Computed values

Task: estimate the HSE06 result for the point defect Li_Cu (site 2 of 3) in triclinic Al₆Cu₃NiCo₂ in P1 (on 1 of 9 sublattice sites).
Answer: D(E) averaged from about 0.4 eV below to about 0.4 eV above EF 0.194 states/eV per atom, spin polarization near the Fermi level -10.13 % and highest spin magnetic moment among all atomic sites 1.432 μ_B